Within r2SCAN and HSE06, the aluminum chromium sulfide Al3CrS6 in R3 is found to have a band center of the strongest IR absorption of 343 cm⁻¹, a maximum IR mode intensity of 2830 km/mol, a total infrared absorption intensity of 6284 km/mol and a maximum polar LO phonon wavenumber of 453 cm⁻¹. Within r2SCAN+rVV10 and r2SCAN, Cu2Ba3Cs2Sb2S10 in C2/m is found to have a band center of the strongest IR absorption of 316 cm⁻¹, a maximum IR mode intensity of 654 km/mol, a total infrared absorption intensity of 3798 km/mol and a maximum polar LO phonon wavenumber of 421 cm⁻¹. CdSiN2 in I-42d was studied in DFT (r2SCAN), where its band center of the strongest IR absorption equals 683 cm⁻¹, its maximum IR mode intensity equals 1373 km/mol, its total infrared absorption intensity equals 4499 km/mol and its maximum polar LO phonon wavenumber equals 1004 cm⁻¹. Within r2SCAN+U and HSE06, BaV6O11 in Cmcm is found to have a band center of the strongest IR absorption of 386 cm⁻¹, a maximum IR mode intensity of 3130 km/mol, a total infrared absorption intensity of 19694 km/mol and a maximum polar LO phonon wavenumber of 740 cm⁻¹. Within DFT (r2SCAN), the barium hafnium oxide Ba4HfO6 in R-3c is found to have a band center of the strongest IR absorption of 288 cm⁻¹, a maximum IR mode intensity of 1861 km/mol, a total infrared absorption intensity of 8800 km/mol and a maximum polar LO phonon wavenumber of 506 cm⁻¹. popovite (Cu5O10As2) was studied in r2SCAN and HSE06, where its band center of the strongest IR absorption equals 739 cm⁻¹, its maximum IR mode intensity equals 1556 km/mol, its total infrared absorption intensity equals 9573 km/mol and its maximum polar LO phonon wavenumber equals 893 cm⁻¹. Within DFT (r2SCAN), the zinc molybdenum oxide ZnMoO4 in C2/m is found to have a band center of the strongest IR absorption of 699 cm⁻¹, a maximum IR mode intensity of 974 km/mol, a total infrared absorption intensity of 4124 km/mol and a maximum polar LO phonon wavenumber of 1012 cm⁻¹. the calcium gallium tantalum oxide CaGaTaO5 in C2/c was studied in DFT (r2SCAN), where its band center of the strongest IR absorption equals 545 cm⁻¹, its maximum IR mode intensity equals 1593 km/mol, its total infrared absorption intensity equals 8822 km/mol and its maximum polar LO phonon wavenumber equals 824 cm⁻¹. the strontium bismuth oxide Sr4Bi2O in I4mm was studied in r2SCAN+rVV10 and r2SCAN, where its band center of the strongest IR absorption equals 287 cm⁻¹, its maximum IR mode intensity equals 1549 km/mol, its total infrared absorption intensity equals 2883 km/mol and its maximum polar LO phonon wavenumber equals 325 cm⁻¹. Within r2SCAN+U and HSE06, the manganese aluminum oxide MnAlO3 in P-1 is found to have a band center of the strongest IR absorption of 554 cm⁻¹, a maximum IR mode intensity of 723 km/mol, a total infrared absorption intensity of 4472 km/mol and a maximum polar LO phonon wavenumber of 834 cm⁻¹. Within r2SCAN and HSE06, the barium copper fluoride Ba2Cu5F14 in C2/c is found to have a band center of the strongest IR absorption of 455 cm⁻¹, a maximum IR mode intensity of 489 km/mol, a total infrared absorption intensity of 4303 km/mol and a maximum polar LO phonon wavenumber of 578 cm⁻¹. the strontium copper oxide Sr3Cu2O5 in Immm was studied in PBEsol+U, where its band center of the strongest IR absorption equals 525 cm⁻¹, its maximum IR mode intensity equals 1328 km/mol, its total infrared absorption intensity equals 5794 km/mol and its maximum polar LO phonon wavenumber equals 569 cm⁻¹. cubic perovskite ZrBaS3 was studied in r2SCAN+rVV10 and r2SCAN, where its band center of the strongest IR absorption equals 337 cm⁻¹, its maximum IR mode intensity equals 3339 km/mol, its total infrared absorption intensity equals 7031 km/mol and its maximum polar LO phonon wavenumber equals 435 cm⁻¹. BaTiTeO6 in P312 was studied in DFT (r2SCAN), where its band center of the strongest IR absorption equals 424 cm⁻¹, its maximum IR mode intensity equals 2006 km/mol, its total infrared absorption intensity equals 7745 km/mol and its maximum polar LO phonon wavenumber equals 723 cm⁻¹. Within DFT (r2SCAN), IrAsTe in P213 is found to have a band center of the strongest IR absorption of 238 cm⁻¹, a maximum IR mode intensity of 318 km/mol, a total infrared absorption intensity of 678 km/mol and a maximum polar LO phonon wavenumber of 256 cm⁻¹. Within DFT (r2SCAN), the strontium sulfide SrS2 in I4/mcm is found to have a band center of the strongest IR absorption of 160 cm⁻¹, a maximum IR mode intensity of 181 km/mol, a total infrared absorption intensity of 517 km/mol and a maximum polar LO phonon wavenumber of 236 cm⁻¹. Cs2Se3 in Cmc21 was studied in r2SCAN+rVV10 and r2SCAN, where its band center of the strongest IR absorption equals 240 cm⁻¹, its maximum IR mode intensity equals 131 km/mol, its total infrared absorption intensity equals 306 km/mol and its maximum polar LO phonon wavenumber equals 253 cm⁻¹. Within DFT (r2SCAN), RhPS in P213 is found to have a band center of the strongest IR absorption of 381 cm⁻¹, a maximum IR mode intensity of 410 km/mol, a total infrared absorption intensity of 975 km/mol and a maximum polar LO phonon wavenumber of 473 cm⁻¹. K4UO10P2 in P4_2/nmc was studied in DFT (r2SCAN), where its band center of the strongest IR absorption equals 865 cm⁻¹, its maximum IR mode intensity equals 4357 km/mol, its total infrared absorption intensity equals 10960 km/mol and its maximum polar LO phonon wavenumber equals 1140 cm⁻¹. Within DFT (r2SCAN), rock-salt RbF in Fm-3m is found to have a band center of the strongest IR absorption of 158 cm⁻¹, a maximum IR mode intensity of 268 km/mol, a total infrared absorption intensity of 268 km/mol and a maximum polar LO phonon wavenumber of 273 cm⁻¹. In experiments on it, the zone-centre LO phonon is 286 cm⁻¹ (infrared reflectivity oscillator fit). Within r2SCAN+rVV10 and r2SCAN, cubic SnCs2Br6 is found to have a band center of the strongest IR absorption of 211 cm⁻¹, a maximum IR mode intensity of 472 km/mol, a total infrared absorption intensity of 643 km/mol and a maximum polar LO phonon wavenumber of 229 cm⁻¹. Within DFT (r2SCAN), Zr2Pd2InSb in I-42d is found to have a band center of the strongest IR absorption of 191 cm⁻¹, a maximum IR mode intensity of 759 km/mol, a total infrared absorption intensity of 1158 km/mol and a maximum polar LO phonon wavenumber of 212 cm⁻¹. Within DFT (r2SCAN), SrVF7 in P21/m is found to have a band center of the strongest IR absorption of 511 cm⁻¹, a maximum IR mode intensity of 687 km/mol, a total infrared absorption intensity of 3025 km/mol and a maximum polar LO phonon wavenumber of 731 cm⁻¹. Within r2SCAN+rVV10 and r2SCAN, cotunnite-type SnCl2 in Pnma is found to have a band center of the strongest IR absorption of 44 cm⁻¹, a maximum IR mode intensity of 353 km/mol, a total infrared absorption intensity of 863 km/mol and a maximum polar LO phonon wavenumber of 260 cm⁻¹. Ga5As3S3 in Pmm2 was studied in DFT (r2SCAN), where its band center of the strongest IR absorption equals 411 cm⁻¹, its maximum IR mode intensity equals 536 km/mol, its total infrared absorption intensity equals 3192 km/mol and its maximum polar LO phonon wavenumber equals 432 cm⁻¹. PrP3O9 in C222_1 was studied in DFT (r2SCAN), where its band center of the strongest IR absorption equals 1280 cm⁻¹, its maximum IR mode intensity equals 1635 km/mol, its total infrared absorption intensity equals 10617 km/mol and its maximum polar LO phonon wavenumber equals 1363 cm⁻¹. Within r2SCAN+U and HSE06, the lanthanum manganese oxide La2Mn2O7 in Fd-3m is found to have a band center of the strongest IR absorption of 323 cm⁻¹, a maximum IR mode intensity of 7788 km/mol, a total infrared absorption intensity of 13924 km/mol and a maximum polar LO phonon wavenumber of 620 cm⁻¹. the barium tantalum vanadium oxide Ba2TaVO6 in I4/mmm was studied in r2SCAN+U and HSE06, where its band center of the strongest IR absorption equals 225 cm⁻¹, its maximum IR mode intensity equals 6027 km/mol, its total infrared absorption intensity equals 13254 km/mol and its maximum polar LO phonon wavenumber equals 711 cm⁻¹. SnAgTeO6 in C2/c was studied in r2SCAN and HSE06, where its band center of the strongest IR absorption equals 532 cm⁻¹, its maximum IR mode intensity equals 1539 km/mol, its total infrared absorption intensity equals 6281 km/mol and its maximum polar LO phonon wavenumber equals 709 cm⁻¹. Within DFT (r2SCAN), the scandium zirconium oxide Sc4Zr3O12 in P1 is found to have a band center of the strongest IR absorption of 370 cm⁻¹, a maximum IR mode intensity of 1683 km/mol, a total infrared absorption intensity of 22645 km/mol and a maximum polar LO phonon wavenumber of 760 cm⁻¹. orthorhombic CoNdO3 was studied in r2SCAN+U, where its band center of the strongest IR absorption equals 484 cm⁻¹, its maximum IR mode intensity equals 524 km/mol, its total infrared absorption intensity equals 4723 km/mol and its maximum polar LO phonon wavenumber equals 674 cm⁻¹. Within PBEsol+U, LaCuO3 in R-3c is found to have a band center of the strongest IR absorption of 569 cm⁻¹, a maximum IR mode intensity of 1514 km/mol, a total infrared absorption intensity of 4838 km/mol and a maximum polar LO phonon wavenumber of 589 cm⁻¹.